Calculations on the (1 1 0) face of rocksalt YBi (Fm-3m) (t_film = 11.0 Å) with DFT-r2SCAN yield an electron work function of 3.87 eV. Calculations on the (10-10) face of NbSiC2 (P6_3mc) (t_film = 5.5 Å) with DFT-PBEsol yield an electron work function of 3.55 eV. With DFT-HSE06, we obtain for a (10-10)-oriented film of ZrN (t ≈ 8 Å, outermost Zr atoms replaced with Ta) (remark: doubtful: this k-mesh is coarse for a metal) an electron work function of 3.74 eV. Calculations on a (100)-oriented film of HgIn2 (t ≈ 9 Å, outermost Hg atoms replaced with Au) with DFT-PBEsol yield an electron work function of 4.16 eV. Calculations on the (11-20) surface of TiMoC (P3m1) (7.5 Å film) with DFT-PBEsol yield an electron work function of 3.60 eV. Calculations on the (0 1 0) face of MgCdZn2O4 (Amm2) (t_film = 3.9 Å) with DFT-PBEsol yield an electron work function of 5.68 eV. With DFT-PBE, we obtain for the (0001) surface of hcp Tc (P63/mmc) (8.8 Å film) an electron work function of 4.66 eV. In the lab, Tc (P63/mmc) shows a work function of 4.58 eV (polycrystal). With DFT (LDA), we obtain for a 2D sheet of MoSn2S6 (R-3) (2-layer-thick film) (remark: doubtful: the cells may differ in a second way, such as a distortion that only some of them made, so their differences needn't come from the stated change) an electron work function of 5.98 eV. Calculations on the (1 1 0) face of MoGeSi (C2/m) (t_film = 12.0 Å) with DFT-r2SCAN yield an electron work function of 5.00 eV. Calculations on the (0 1 0) face of Zr2NbCN2 (Imm2) (t_film = 9.1 Å) with optB88-vdW yield an electron work function of 3.08 eV. Calculations on the (100) surface of BaAg2As2 (I4/mmm) (9.0 Å film) with DFT-PBEsol yield an electron work function of 3.48 eV. Calculations on a 2D sheet of CrPCl (P3m1) (2-layer-thick film) with DFT (LDA) (remark: doubtful) yield an electron work function of 5.96 eV. Calculations on the (1 1 0) face of RuAl2 (I4/mmm) (t_film = 8.9 Å) with DFT-PBEsol yield an electron work function of 4.50 eV. Calculations on the (1 0 0) face of HfZrSi4 (Pmma) (t_film = 3.7 Å) with DFT-PBE yield an electron work function of 4.24 eV. With DFT-PBEsol, we obtain for the (1 0 0) face of BaSrRuO4 (I4mm) (t_film = 5.8 Å) an electron work function of 3.19 eV. Calculations on a 2D sheet of TiSTe with DFT (LDA) (remark: doubtful) yield an electron work function of 5.27 eV. Calculations on the (0 1 0) face of Nb3AsP2 (Imm2) (t_film = 5.1 Å) with DFT-PBE yield an electron work function of 4.55 eV. Calculations on the (11-20) face of ZrNbC2 (R-3m) (t_film = 9.7 Å) with DFT-PBE yield an electron work function of 3.47 eV. Calculations on a (111)-oriented film of LiAl3 (t ≈ 12 Å, outermost Al atoms replaced with Ga) with PBE+D3 yield an electron work function of 4.01 eV. With DFT (LDA), we obtain for the (10-10) surface of NaHg2 (P6/mmm) (13.5 Å film) an electron work function of 4.15 eV. With DFT-r2SCAN, we obtain for the (0001) face of hcp Cu (t_film = 8.2 Å) an electron work function of 4.83 eV. In experiments on Cu (Fm-3m), the work function is 4.48 eV (clean surface). Calculations on the (1 0 0) face of NbIrSi (Pnma) (t_film = 12.8 Å) with PW91 yield an electron work function of 4.60 eV. Calculations on a sheet of HfSnSe2S2 with DFT-PBEsol yield an electron work function of 6.10 eV. With WC+SOC, we obtain for a 2D sheet of TaWS4 (Pmma) (2-layer-thick film) an electron work function of 5.90 eV.